First-principles data

| Compound | Space group | Functional | Enthalpy of formation [eV/atom] |
|---|---|---|---|
| trigonal Be1 F1 O3 P1 | P3m1, No. 156 | r2SCAN | -2.74 |